| Formula | System | Functional | Remark | Result |
|---|---|---|---|---|
| gas-phase reaction SiH₄ + HCl → SiH₃Cl + H₂ | - | ωB97X-D3(BJ) | - | r(Si–Cl) for the bond formed in the first product 2.05 angstrom; Mayer bond order of the new Si-Cl bond in the first product 1.13; Hirshfeld charge of Si in the first product 0.34 e; d(H–H) of the new bond in the second product 0.76 angstrom; Mayer bond order between the two newly bonded H atoms of the second product 1.00 |
| the product complex of the gas-phase ligand exchange MoO2Cl2 + Si2H6 → MoH(O)2Cl + SiH3SiH2Cl | singlet | ωB97X-D3(BJ) | - | silicon–chlorine distance for the bond that the reaction forms 2.10 angstrom; Mayer bond index of the Si-Cl bond that the reaction creates 0.96 |
| gaseous SiCl3(OSiH3) | name: trichloro(siloxy)silane | ωB97X-D3(BJ) | - | distance from central Si to ligand Cl 2.026 angstrom; distance from central Si to ligand O 1.602 angstrom; smallest Cl-Si-Cl angle (at the central atom) 108 degrees; largest Cl-Si-Cl angle (at the central atom) 109 degrees; smallest Cl-Si-O angle (at the central atom) 109 degrees; largest Cl-Si-O angle (at the central atom) 110 degrees |
| transition structure for formation of BCl₂N(CH₃)₂ and SiH₃Cl via gas-phase ligand exchange of BCl₃ with SiH₃N(CH₃)₂ | via the spin-singlet route | ωB97X-D3(BJ) | - | bond-forming Si···Cl distance 2.20 angstrom; Mayer bond order of the developing silicon–chlorine bond 0.80 |
| the gas-phase reaction MoOF4 + SiCl(OSiH3)3 → Mo(OSi(OSiH3)3)ClF4 | second reactant: a molecular model of a chloride; surface modeled: silica | ωB97X-D3(BJ) | - | r_Si–Cl (broken bond, product geometry) 3.46 angstrom; Mayer bond order of the broken Si-Cl bond in the product 0.00; d(Mo–Cl) of the new bond in the product 2.31 angstrom; Mayer bond order of the new Mo-Cl bond in the product 1.05; d(Si–O) of the new bond in the product 1.69 angstrom; Mayer bond order of the new Si-O bond in the product 0.87 |
| formation of Co(CH₂CHCH₂)(SiH₂Cl)Cl(CO)₂ from Co(CH₂CHCH₂)(CO)₂ and SiH₂Cl₂ by gas-phase oxidative addition | - | ωB97X-D3(BJ) | a species has a lower, rearranged form | r_Si–Cl (broken bond, product geometry) 2.58 angstrom; Mayer bond order of the broken Si-Cl bond in the product 0.31; d(Co–Si) of the new bond in the product 2.26 angstrom; Mayer bond order of the new Co-Si bond in the product 0.72; d(Co–Cl) of the new bond in the product 2.27 angstrom; Mayer bond order of the new Co-Cl bond in the product 0.79 |
| gas-phase reaction SiCl(CH3)3 + Si(NH2)4 → Si(CH3)3(NHSi(NH2)3) + HCl | second reactant: a molecular model of an amino group; surface modeled: silicon nitride | ωB97X-D3(BJ) | - | length of the reacting Si–Cl bond in the first reactant 2.08 angstrom; Mayer's bond order for the reacting silicon-chlorine bond in the first-listed reactant 1.09; Hirshfeld charge of Si in the first reactant 0.39 e; internuclear distance of the reacting H–N bond in the second reactant 1.01 angstrom; Mayer bond order of the reacting H-N bond in the second reactant 0.95 |
| the reactant complex of the gas-phase oxidative addition Ni(CO)3 + SiH2Cl2 → Ni(SiH2Cl)Cl(CO)3 | singlet | ωB97X-D3(BJ) | - | interatomic distance R(Si-Cl) for the bond cleaved during the reaction 2.07 angstrom; MBO(Si–Cl) for the bond broken during the reaction 1.12; nickel–silicon distance for the bond that the reaction forms 2.32 angstrom; Mayer bond index of the Ni-Si bond that the reaction creates 0.59; nickel–chlorine distance for the bond that the reaction forms 3.37 angstrom; Mayer bond index of the Ni-Cl bond that the reaction creates 0.04 |